Calculated properties

HfMo$_2$Se$_4$Te$_2$ (No. 8) was studied in BEEF-vdW (remark: doubtful: it includes the strain energy of another functional's geometry), where its ΔE$_f$ equals -0.59 eV atom⁻¹.